{"compound": "tetragonal UPt2In", "space_group": "I4/mmm", "system": "(001) biaxial strain, ε = +2%", "method": "OFR2", "computed band gap [eV]": 0.00}